{"compound": "gaseous NbCl5(NMe3)", "system": "name: pentachloro(trimethylamine)niobium", "method": "G0W0@ωB97X-D3(BJ)//ωB97X-D3(BJ)", "remark": "not checked against measurements", "IE of occupied level 7, numbered from the top with degenerate levels merged [eV]": 13.6, "IE of occupied level 8, numbered from the top with degenerate levels merged [eV]": 13.7, "IE of occupied level 9, numbered from the top with degenerate levels merged [eV]": 13.9, "IE of occupied level 10, numbered from the top with degenerate levels merged [eV]": 13.9, "IE of occupied level 11, numbered from the top with degenerate levels merged [eV]": 14.0, "IE of occupied level 12, numbered from the top with degenerate levels merged [eV]": 15.0}